r2SCAN meta-GGA run on Mg6PtCu2 (space group Immm) finished: reflectance (450 nm) = 72 %, reflectance (550 nm) = 78 %, reflectance (633 nm) = 80 %, reflectance (650 nm) = 80 %
HSE06 hybrid DFT run on YScN2 (space group R-3m) finished: calculated band gap = 0.9 eV
r2SCAN meta-GGA run on BaSrMgSi2O7 (space group P2_1) finished: electrons per atom (filled shells, Ba 5p) = 5.9, band centre from the valence band top (filled shells, Ba 5p) = -9.87 eV, electrons per atom (filled shells, Si 3p) = 0.9, band centre from the valence band top (filled shells, Si 3p) = -3.39 eV, electrons per atom (filled shells, O 2p) = 5.3, band centre from the valence band top (filled shells, O 2p) = -1.85 eV
r2SCAN meta-GGA run on Ti2ON (space group P4/mmm) (remark: metallic, and in good metals electrons carry most of the heat) finished: bulk over shear modulus = 1.75, longitudinal sound speed = 9.07 km/s, transverse sound speed = 5.17 km/s, mean sound speed = 5.74 km/s, Debye temperature = 806 K, minimum lattice thermal conductivity = 2.4 W/(m K)